Crystal; Symmetry; System; Functional; Remark; Result
β-silicon nitride; -; vacancy on the N sublattice next to a H interstitial defect, on the N site with 3 Si neighbours at a mean 1.74 Å, net spin 0 μB at charge -2 and 1 μB at charge -3; DFT-HSE06; -; "(−2/−3) triple acceptor level above the valence band 5.65 eV; (−2/−3) triple acceptor level below the conduction band 0.11 eV"
diamond-cubic germanium; Fd-3m; substitutional Hg dopant, at the measured lattice, charge -1, spin 1/2, about Cs symmetry, nucleus: Ge with 3 Ge at 2.42 to 2.44 Å and 1 Hg at 2.59 Å, with the most spin; r²SCAN on HSE06 geometries; "probably depends on the cell's size; sensitive to the k-mesh"; atomic spin population (Voronoi partitioning) 0.186 electrons
amorphous 2:1:2 indium-gallium-zinc oxide; -; O atom (bonded to 2 In, 1 Ga and 1 Zn at 2.00 to 2.43 Å), defect-free, quenched sample 6; LAK on r²SCAN geometries; "such values missed their lab check; a learned potential made the glass"; ¹⁷O C_Q -3.40 MHz
zircon (ZrSiO4); -; Zr-site Pd, in the growth that favours it most, with chemical potentials relative to the elements of -0.08 eV for Pd and -9.29 eV for Zr; r²SCAN with HSE06 band edges; "an unsure finite-size correction; not checked against measurements"; "formation energy at the VBM for charge state -3 14.17 eV; formation energy at the VBM for charge state -4 21.00 eV"
amorphous 3:2:1 indium-gallium-zinc oxide; -; "In atom (neighbours O at 2.09, 2.12, 2.21, 2.33 and 2.45 Å; H at 1.85 Å; nearest metal Zn at 3.10 Å; 1.85 Å from the defect) at interstitial H (charge -1; as H on metal; nearest metals In at 1.9 Å, In at 1.9 Å, Zn at 2.3 Å, In at 2.7 Å and Ga at 3.3 Å)"; DFT-r2SCAN; "such values missed their lab check, which had only other elements; a learned potential made the glass; usually not the lowest form at this charge"; "C_Q(¹¹⁵In) -299 MHz; ηQ 0.25"
Ga-Zn-O in the amorphous phase (Ga:Zn at. ratio 5:1); -; Ga atom (bonded to 5 O at 1.86 to 2.13 Å), defect-free, quenched sample 6; LAK on r²SCAN geometries; "such values missed their lab check; a learned potential made the glass"; C_Q(⁷¹Ga) -20.0 MHz
wurtzite ZnO(10-10) bearing 11.9 F per nm² after fluorination; -; "surface Zn atom (bonded to 3 F and O, and to Cl of the adsorbate; 1.3 Å below the adsorbate-free surface's top heavy atom) beside intact adsorbed MoO2Cl2, coverage 0.75 per nm²"; HSE06 ΔSCF on r²SCAN+rVV10 geometries; "its lab check passed, but had no case like this; the surface is metastable, as it has a lower form; partly dissociated, with a bond stretched by over 18%; its calibration, in a metal, may not carry over; at best metastable, as a reacted form is lower; a bond of the surface opens"; Zn 2p3/2 core-level binding energy (CLBE, from the surface's pre-adsorption vacuum level, aligned to one measured peak) 1028.50 eV
Co (cobalt); P63/mmc; step running along the [-12-10] direction on the (10-10) facet, unreconstructed, terrace ending in a close pair of planes, one layer high, from the vicinal (30-31) surface with terraces 11.9 Å wide, second lowest-energy edge termination in PBEsol, whose least coordinated atom is Co with 6 neighbours; DFT-PBEsol; -; "relaxation-induced lowering of the step energy E_step per repeat unit along the edge 131 meV; number of extra broken bonds per step period relative to the terraces (2.92 Å cutoff) 3; translational period parallel to the ledge 2.45 angstrom; step height 2.13 angstrom"
atomic N adsorbed on hydroxylated monoclinic ZrO2(-111), with 2.3 terminal OH, 2.3 bridging OH and 2.3 H2O per nm²; -; coverage 0.75 per nm², reacted: NOH2 (with H2O from the surface, on Zr); rev-vdW-DF2//r²SCAN+rVV10; "not checked against measurements; other products may be lower"; E_ads for reactive adsorption from the gas phase (negative if exothermic) -2.28 eV
MgZnSe2; P-4m2; Ag interstitial defect, an ordered alloy; r²SCAN+rVV10 with HSE06 band edges; "a lower state may be missing; less sure for a partly filled d or f shell; the host's gap may be too narrow"; "(+1/−1) transition level above the valence band 2.82 eV; (+1/−1) transition level below the conduction band 0.12 eV"
bare GeO2 rutile (110); -; "etch step *Ge + *OH + HBr(g) → *Ge-Br + H2O(g) (HBr turning OH into H2O; once the site has reacted with 1 HBr), 1.07 nm² cell"; r²SCAN+rVV10; sensitive to the slab's thickness; "highest occupied eigenvalue of the reacted slab, referenced to the vacuum level, with no gas-phase products present -8.03 eV; vacuum-aligned lowest unoccupied level of the product slab, free of gaseous products -6.29 eV; change in outward dipole moment per cell after the reaction step and removal of any gaseous product, relative to the surface before the step -0.27 e Å"
In-Ga-O in the amorphous phase (In:Ga at. ratio 3:1); -; "Ga atom (bonded to 4 O; 3.82 Å from the defect) at an O vacancy with one H 2.3 Å away (charge -1; as H on metal; the missing O was bonded to 4 In; the metals nearest to the vacant site are Ga at 1.6 Å, In at 2.2 Å, In at 2.3 Å, In at 2.6 Å and In at 3.7 Å)"; DFT-r2SCAN; "not checked against measurements; a learned potential made the glass; it may ionize in a larger cell; metals trap two of the electrons, and in HSE06 such forms are almost never as stable as charge +1; without the cell's charged background, about 0.2 eV higher per unit of positive charge; with the core hole its sign may differ"; "initial-state ΔBE(Ga 1s) vs. the Ga mean in the defect-free film -0.14 eV; initial-state gallium 1s core-electron binding energy minus that of the same atom without the defect 0.10 eV"
anatase TiO2 co-doped with 2 Sc and 1 Mo on Ti sites per 16 formula units; -; lowest arrangement found, stress-free; DFT-PBEsol; "the same calculation in r2SCAN+rVV10 missed its lab check; the rutile cell can't hold a distortion that may lower it; these methods wrongly put other TiO2 phases below rutile"; ΔE_tot w.r.t. the rutile-type phase -53.0 meV per formula unit
C; Fd-3m; interstitial C next to interstitial H, charge 0, Cs symmetry, local vibrational mode: the 2nd highest of 7, shared by the defect's C and H; DFT-r2SCAN; -; "fractional contribution to the mode kinetic energy from one C neighbor 1.31 Å from the defect's C 0.44; fraction of the mode's kinetic energy localized on the defect's C atom 0.32; fraction of the mode's kinetic energy localized on the defect's H atom 0.21; vibration angle of the defect's C atom from a ⟨100⟩ direction 4 degrees"
[Hf(C4H3O5)(OH)3]²⁻ in aqueous solution; -; "distorted octahedral, singlet, ligand bound by 1 alcohol O and 2 carboxyl O; ligand, in any protonation state: L-malate"; ωB97M-V/SMD//B3LYP-D4 with no outer waters; -; "IAO net charge q(Hf) 1.66 e; intrinsic atomic orbital charge on the L-malate ligand -2.08 e; average IAO charge per hydroxide ligand -0.53 e; q_IAO(most positive H) 0.388 e"
reaction Hf(CH3O)(MeCp)(CH3)* → Hf(CH3O)(CH3)* + (MeCp)* on Si-terminated HfSi(210) (axes b < c < a); -; -; harmonic transition-state theory on optB88-vdW//rev-vdW-DF2; "the same calculation in rev-vdW-DF2 missed its lab check on barriers; the barrier may be too low, as DFT didn't follow the whole path; a much lower path may exist"; "lg(k_fwd/s⁻¹) at 200 °C -5.8; lg(k_fwd/s⁻¹) at 300 °C -2.4; lg(k_fwd/s⁻¹) at 400 °C 0.0; 300 °C reverse rate constant per site at unit coverages, log10(k/s⁻¹) 5.9"
bare GaAs(110) surface; -; neutral Cd atom on Ga's site, 1.35 nm² cell; r²SCAN+rVV10; -; "bond-averaged d(Cd–host) for Cd in the surface atomic layer 2.58 angstrom; average Cd–host bond length for Cd in the second atomic layer 2.64 angstrom; mean distance from Cd in the third atomic layer to its bonded host neighbours 2.58 angstrom; average Cd–host bond length in the fourth layer 2.57 angstrom; average Cd–host bond length for Cd in the sixth atomic layer 2.57 angstrom"
α-arsenic(III) selenide; -; Co interstitial defect; DFT-HSE06; "a lower state may be missing; less sure for a partly filled d or f shell; a charge may not be stable; this method missed its lab check"; "(0/−2) transition level above the valence band 1.97 eV; (0/−2) transition level below the conduction band 0.07 eV"
Si0.5Ge0.5(100)-2×1 with one H saturating the dangling bond of each dimer atom; -; etch step (*GeH)(*Si)2Si(OH) + H2O(g) → (*GeH)(*Si)Si(OH)2 + *SiH (H2O breaking the Si-Si back bond), at the Si that starts bonded to O at 1.66, Si at 2.35, Si at 2.36 and Ge at 2.47 Å, whose 2.36 Å bond breaks, 1.22 nm² cell; r²SCAN+rVV10; "this method missed its lab check on barriers; one random arrangement of the alloy"; "forward barrier from the adsorbed state 1.56 eV; ETS (relative to separated reactants) 1.05 eV; backward activation energy Ea,b 1.55 eV"
a single H adatom on bare InP(110); -; -; r²SCAN+rVV10; -; "shortest interatomic distance to P at the equilibrium adsorption site (lowest in energy) 1.42 angstrom; height above the topmost atom of the clean surface at the most stable adsorption site 0.73 angstrom; Bader charge at the lowest-energy site -0.49 e; abs(ms) of the adatom from Hirshfeld partitioning, lowest-energy adsorption site 0.00 μB"
O vacancy with 2 La in place of Hf and Zr beside it near the interface of orthorhombic Hf0.5Zr0.5O2(100) on amorphous Al2O3; -; 0.0 Å into the amorphous Al2O3 from interface 1; DFT-HSE06; one site in one model; M_tot (spin) for charge state 0 0.00 μB
SiHCl2 on Si-terminated TaSi2(10-12) with 7.9 preadsorbed CH3 per nm²; -; 1.53 nm² cell; optB88-vdW//rev-vdW-DF2; "the same calculation in rev-vdW-DF2 missed its lab check on clean surfaces; the surface itself rearranges; the layer rearranges into a higher form than its reference, and a lower one may exist; an adsorbed state may be short-lived; the layer has a lower arrangement that the search missed"; "E_form (ref. HCl(g), SiH4(g), H2(g)) -1.66 eV; weakening of adsorption relative to the clean surface (positive if weaker) 0.82 eV"
Mn cluster with 5 atoms on Mo(110); -; lowest form found, unreacted with the surface; RPBE; the same calculation in r2SCAN+rVV10 missed its lab check; "per-atom dissociation energy of the supported cluster into isolated adatoms 0.27 eV; adatom detachment energy (one atom, final state an isolated adatom) 0.39 eV; average energy per atom needed to remove all atoms of the cluster from the surface to vacuum as free atoms 3.12 eV; fragmentation energy into adsorbed clusters of 3 and 2 atoms 0.58 eV"
zinc-blende ZnS; F-43m; Zn-site Pd; DFT-HSE06; -; "d_min(Pd–S), q = +1 2.36 angstrom; Pd off-site displacement, q = +1 0.05 angstrom; d_min(Pd–S), q = 0 2.37 angstrom; Pd off-site displacement, q = 0 0.21 angstrom; d_min(Pd–S), q = -1 2.37 angstrom; Pd off-site displacement, q = -1 0.05 angstrom"
gaseous AlMe(nPr); -; name: methyl(propyl)aluminium; binary-encounter-Bethe (BEB) theory on G0W0 levels//ωB97X-D3(BJ); this method missed its lab check; maximum total EI cross section 16.2 Å²
PtAl2 (platinum dialuminide); Fm-3m; Cl interstitial defect, Cl takes a site of Pt and pushes that atom out, under 1 bar each of HCl and H2, if no compound forms; DFT-r2SCAN; "not checked against measurements; the lowest interstitial has a host atom off its site, which may take a high barrier to reach; in the undisturbed crystal it would dissolve less, bind to vacancies much more strongly and perhaps move faster"; "log10 of the chlorine solubility (atoms per host atom) at 100 °C -22.4; log10 of the chlorine solubility (atoms per host atom) at 400 °C -14.1; log10 of the chlorine solubility (atoms per host atom) at 800 °C -10.2"
amorphous In-Ga oxide (In:Ga = 1:2); -; "O atom (neighbours Ga at 1.96 Å (which has 5 O), Ga at 1.98 Å (5 O), In at 2.23 Å (5 O), In at 2.29 Å (5 O); 3.21 Å from the defect) at interstitial H (charge -1; as H on metal; nearest metals Ga at 1.8 Å, In at 2.1 Å, In at 2.4 Å, In at 3.3 Å and Ga at 3.5 Å)"; DFT-r2SCAN; "such values missed their lab check; a learned potential made the glass; usually not the lowest form at this charge; includes a lasting rearrangement of the glass"; "¹⁷O C_Q -2.04 MHz; ηQ 0.28"
reaction 2 Ni(Me-amd)2(g) + 3 SiH2I2(g) → Ni2Si(s) + 2 SiI3N(C(CH3)(NCH3))(CH3)(g) + 2 HMe-amd(g) + 2 H2(g); -; HMe-amd: N,N'-dimethylacetamidine, Me-amd: N,N'-dimethylacetamidinate; rev-vdW-DF2; this method missed its lab check, putting depositions too far uphill; "reaction energy (electronic) -5.95 eV; ΔrG at 200 °C, pi = 1 bar for every gas -6.00 eV; ΔrG at 300 °C, pi = 1 bar for every gas -6.05 eV; ΔrG at 400 °C, pi = 1 bar for every gas -6.11 eV"
macedonite (lead titanium oxide); -; Ti-site Ir; DFT-r2SCAN; -; "Bader charge of the Ir atom in charge state +2 2.26 e; Bader charge of the Ir atom in charge state +1 2.06 e; Bader charge of the Ir atom in charge state 0 1.82 e; Bader charge of the Ir atom in charge state -1 1.54 e; Bader charge of the Ir atom in charge state -3 0.82 e"
cubic gallium(III) arsenide; -; Ga-site Sn next to a H interstitial defect, charge +1, spin 1/2, about C3v symmetry, nucleus: As with 1 H at 1.56 Å, 3 Ga at 2.48 Å and 1 Sn at 2.95 Å, 2.95 Å from the atom with the most spin; r²SCAN on HSE06 geometries; this charge is never the stable one; "arsenic-75 quadrupolar coupling constant CQ 78.0 MHz; atomic spin population (Voronoi partitioning) 0.034 electrons"
amorphous Si40C44H60 (SiC:H, [H] = 42 at.%); -; reaction Si-C + HBr → Si-Br + H-C of one molecule with one Si-C bond, at one 1.9 Å bond picked for a low transition state, with the attacked Si bonded to 4 C, and the leaving C to 4 Si at angles of 84°, 104° and 136° to the bond; r²SCAN on r²SCAN+rVV10 geometries; "barely checked against measurements; the glass is a bond-switching model; probably about 0.2 eV too low, to judge by coupled cluster on molecules; the highest of 2 saddles"; barrier height ΔE‡ relative to the infinitely separated molecule and glass 0.85 eV
reaction intermediate of ZrF4 + TiCl4 → ZrClF3 + TiCl3F (ligand exchange, gas phase); -; singlet, with both the old and the new bonds; r²SCAN-D4//ωB97X-D3(BJ); not checked against measurements; H − H(separated reactants) at 298 K -28.8 kJ/mol